Calculated properties

r2SCAN gives Hf3Ti3Mo2WCu3 (Imm2) a mean distance from W to its 8 nearest neighbours of 2.764 Å.